PBE gives TiMo2C3 (P-6m2, #187) ((0001) in-plane biaxial strain of +3%) an out-of-plane strain ε⊥ for the (0001) orientation of -1.054 %.
PBE gives GeSi5 (P3m1, #156) ((0001) in-plane biaxial strain of +2%) an out-of-plane strain ε⊥ for the (0001) orientation of -0.549 %.
PBEsol gives NaLiNb2O6 (R3) (+3.6% biaxial strain in the (0001) plane) an out-of-plane strain ε⊥ for the (0001) orientation of -1.690 %.
PBE+D3(BJ) gives nevskite (BiSe) (P-3m1, #164) ((0001) in-plane biaxial strain of -2.4%) an out-of-plane strain ε⊥ for the (0001) orientation of 3.096 %.